| crystal | system | functional | remark | isotropic hf interaction constant a of ⁶⁹Ga [MHz] | anisotropic part (A∥ − a_iso)/2 of the ⁶⁹Ga hyperfine interaction [MHz] |
|---|---|---|---|---|---|
| monoclinic gallia | Li_Ga-Zr_Ga complex, charge +1, spin 1, on the Ga site with 4 O at a mean 1.84 Å and the Ga site with 6 O at a mean 2.00 Å, about C1 symmetry, nucleus: Ga with 6 O at 1.93 to 2.06 Å, 2.01 Å from the atom with the most spin | DD-PBE0 on HSE06 geometries | the isotropic part lacks core polarization | -32.8 | -0.46 |
| wurtzite gallium(III) nitride | As_N-Sc_Ga complex, charge +2, spin 1, about Cs symmetry, nucleus: Ga with 3 N at 1.89 to 1.91 Å and 1 As at 2.41 Å, 2.41 Å from the atom with the most spin, mean of 2 alike | DD-PBE0 on HSE06 geometries | the isotropic part lacks core polarization | -72.2 | 14.2 |